Calculated properties

Task: estimate the result of a mean-field microkinetic model on RPBE//rev-vdW-DF2 (worse than guessing on published processes) for thermal ALD of Ru on Ru(10-11) from Ru(C2H5)Cp(CO)2, then O3 (doses: 10 Pa for 2 s then 100 Pa for 10 s, with 5 s purges) (remark: this model missed its lab check; the model has no sink for the precursor's carbon, so any that stays limits growth; saturation is unsure, as dense layers rebuild the surface).
Answer: onset temperature of the ALD window in a scan from 50 to 400 °C 200 °C